Task: estimate the ωB97X-D3(BJ) result for gaseous Ge(SiCl3)Cl3⁻ (doublet, anion of: trichloro(trichlorosilyl)germane).
Answer: largest Cl-Ge-Si angle 99 degrees

Task: estimate the ωB97X-D3(BJ) result for gaseous Ge(SiMe3)Cl3⁻ (doublet, anion of: trichloro(trimethylsilyl)germane).
Answer: largest Cl-Ge-Si angle 100 degrees